Computed values

According to rev-vdW-DF2, the surface-bound H atom on the Si-terminated CoSi2(111) slab (H at its most stable site, 2.0 atoms/nm²) (remark: this method missed its lab check on pure metals; the thin clean slab is slightly more stable with its upper planes slid) has an adsorption energy of H relative to ½ H2(g) (negative = exothermic) of -0.36 eV.
At the r2SCAN+rVV10 level, the reaction Ru(EtCp)2 → C14H17Ru* + H* (dissociative adsorption) on clean Ir(111) (1.02 nm² supercell) (remark: other bonds change too) shows a d(H–C) at the TS (bond cleaved) of 1.50 Å and a lower bound on the imaginary frequency of the transition state of 838 cm⁻¹.
According to ωB97X-D3(BJ), gaseous CFI3 (name: fluorotriiodomethane) has a distance between C and F of 1.353 Å, a centre-to-ligand C–I distance of 2.124 Å, a minimum F-C-I angle of 108 degrees, a maximum F–C–I valence angle of 109 degrees, a narrowest I–C–I angle of 110 degrees and a largest I–C–I bond angle of 111 degrees.
According to DFT-PBEsol, the exchange of a solute Co atom with a neighboring Ru vacancy in Ru (ruthenium) (space group P63/mmc) (jump distance 2.64 Å, fractional displacement (0.33, 0.67, 0.5)) (remark: not checked against measurements) has an activation barrier for the jump of 1.83 eV.
At the CCSD(T)//ωB97X-D3(BJ) level, the gas-phase ion-pair formation e⁻ + Ti(SiH3)Cl3 → TiCl3⁻ + SiH3⁺ + e⁻ (remark: not checked against measurements; some of this molecule's thresholds have a large triples correction) shows an E_th (thermochemical, 0 K) of 7.96 eV.
According to DFT-PBEsol, the band of the Si-H stretch of SiH bonded to three Si (one mode per cell) at the reacting site after the step SiH2* → SiH* + H* (bridging neighbouring atoms of two dimers in one row (Si and Ge)) on (001)-oriented silicon (2×1 surface, bare apart from the active site) (2.4 nm² surface cell) (remark: not checked against measurements; the product may have lower forms) has an out-of-plane IR intensity per cell of 8.0 km/mol.
According to RPBE-D3//r2SCAN+rVV10, PH3 adsorbed on amorphous SiO2 with 2.1 OSiMe3 and 2.1 OH per nm² (coverage 0.69 per nm², intact) (remark: not checked against measurements; one small patch, and a learned potential made the glass; the surface is metastable, as it has a lower form) has an adsorbate binding energy E_b (more negative = stronger binding) of -0.26 eV.
At the harmonic transition-state theory on RPBE//rev-vdW-DF2 level, CH2CHCH dissociation into C2H2 and CH2 on the Si-terminated (011) surface of IrSi (lattice axes b < a < c) shows a lg(k_fwd/s⁻¹) at 200 °C of -3.2, a lg(k_fwd/s⁻¹) at 300 °C of -0.4, a lg(k_fwd/s⁻¹) at 400 °C of 1.6 and a log10 of the reverse rate coefficient in s⁻¹ per surface site at 300 °C, for unit coverages of the reacting species of 5.5.